DFT results

Al2Cr3NbC2 (space group P3m1), under biaxial strain of -3% in the (0001) plane, other dimensions fixed by DFT (PBEsol) (remark: doubtful: the average over energy may be far from the value at the Fermi level itself, and can even change the other way) → D(E) averaged from about 0.2 eV below to about 0.2 eV above E_F 0.642 states/eV per atom